Calculated properties

MgZrNb2N4 (Pnnm) | r2SCAN | crystal density: 6.89 g cm⁻³ | cohesive energy of the solid: 6.49 eV/atom | density of states at the Fermi energy: 0.009 per eV per atom